Calculations on the surface reaction Ir(CH2CHCH2)(ads) + H(ads) → Ir(ads) + CH3CHCH2(ads) on Si-terminated IrSi(011) (b < a < c setting) with r²SCAN+rVV10//rev-vdW-DF2 (remark: the same calculation in rev-vdW-DF2 missed its lab check; the saddle is only one stage's, and another may be higher; the barrier may be far too high, as the path may not begin at the reactant's lowest pose; DFT didn't follow the whole path) yield an activation barrier with respect to the separately adsorbed reactants of 2.10 eV.